Calculated properties

At the MACE-MPA-0 (machine-learned potential) level, Al6PAs3Sb2 [P3m1] shows a formation energy of -0.15 eV atom⁻¹.

At the PBE level, strontium chromium rhenium oxide [Fm-3m] (+0.5% biaxial strain in the (001) plane) (remark: doubtful) shows a density of states N(E) averaged over approximately EF ± 0.2 eV of 0.257 states/eV per atom, a DOS spin polarization near EF of -99.96 %, a largest atomic spin magnetic moment of 2.339 Bohr magnetons, a strain-induced change in total energy of 0.489 meV atom⁻¹ and an average in-plane normal stress (+ tensile, − compressive) of 1.569 GPa.

At the PBE level, a two-dimensional (2D) nanosheet of W2Se3S (+0.5% biaxial strain in its plane) (remark: doubtful) shows an EA of 3.86 eV.

At the r²SCAN level, Si6C5Ge [P31m] shows a mean atomic volume of 11.8 Å3/atom.

According to PET-OMat-S (machine-learned potential), α-gallia [R-3c] (+2% biaxial strain in the (0001) plane, other dimensions held) has a strain-induced change in total energy of 12.05 meV atom⁻¹ and an average in-plane normal stress (+ tensile, − compressive) of 9.125 GPa.

According to PET-OMat-S (machine-learned potential), Hf2Zr2NbN5 [I4/mmm] has a C44 of 87.95 GPa, a ν (Hill average) of 0.291, a longitudinal acoustic velocity (polycrystalline average) of 6.540 km s⁻¹, a polycrystalline transverse sound velocity of 3.548 km s⁻¹ and a Debye temperature (elastic) of 518.6 K.

At the PBE level, Pb2CdAs2 [Cmc2_1] (+1.5% shear strain between [100] and [001]) shows a mean nearest-neighbour distance of 2.851 angstrom, a shortest center-to-vertex distance in the Pb coordination polyhedron of 2.982 angstrom and a distance from Pb to its farthest first-shell neighbor of 3.221 angstrom.

According to PBEsol, NaCu3O2 [R-3m] has a directional harmonic mean hole mass ⟨1/mh*⟩⁻¹ of 0.784 m_0.